When orthorhombic ScIrSi (Pnma) is calculated with DFT (r2SCAN), the imaginary part of the interband dielectric function at 0.5 eV is 10, the imaginary part of the interband dielectric function at 0.75 eV is 20, the imaginary part of the interband dielectric function at 1 eV is 21, the imaginary part of the interband dielectric function at 1.25 eV is 18, the imaginary part of the interband dielectric function at 1.5 eV is 18 and the imaginary part of the interband dielectric function at 2 eV is 16.
We ran DFT (r2SCAN) on tetragonal WPd2Ag (P4/mmm) and found that its imaginary part of the interband dielectric function at 3 eV is 20 and its imaginary part of the interband dielectric function at 5 eV is 8.4.
When Ba4Pd2Au (I-42d) is calculated with DFT (r2SCAN), the imaginary part of the interband dielectric function at 0.5 eV is 36, the imaginary part of the interband dielectric function at 0.75 eV is 28, the imaginary part of the interband dielectric function at 1 eV is 28, the imaginary part of the interband dielectric function at 1.25 eV is 18, the imaginary part of the interband dielectric function at 1.5 eV is 16 and the imaginary part of the interband dielectric function at 2 eV is 7.5.
When tetragonal Y2Ir5AlB2 (P4/mbm) is calculated with DFT (r2SCAN), the imaginary part of the interband dielectric function at 0.5 eV is 36, the imaginary part of the interband dielectric function at 0.75 eV is 20, the imaginary part of the interband dielectric function at 1 eV is 24, the imaginary part of the interband dielectric function at 1.25 eV is 21, the imaginary part of the interband dielectric function at 1.5 eV is 19 and the imaginary part of the interband dielectric function at 2 eV is 21.